crystal; symmetry; system; functional; result; lab value
β-cristobalite silica; I-42d; biaxially strained by +3% in the (100) plane; PET-MAD-S 1.6+D3(BJ) (machine-learned potential); "strain energy Es 9.801 meV atom⁻¹; ⟨σ∥⟩ (tension positive) 3.279 GPa"; -
LaZnPN; R3m; -; PBEsol; "elastic stiffness coefficient c13 55.73 GPa; elastic stiffness coefficient c33 109.9 GPa; elastic stiffness coefficient c44 32.91 GPa; intraband plasma frequency ωp (isotropic average) 3.429 eV; Drude ħω_p (ab-plane component) 3.594 eV; c-axis Drude plasma frequency 3.073 eV"; -
2H-tungsten diselenide; P63/mmc; +1.5% shear deformation between [11-20] and [0001]; DD-r²SCANH; theoretical VBM–CBM gap 1.47 eV; unstrained WSe2 (P63/mmc): band gap 1.22 eV (indirect)
Ta2NbIr; Fm-3m; -; rev-vdW-DF2; volume per atom 16.7 Å3/atom; -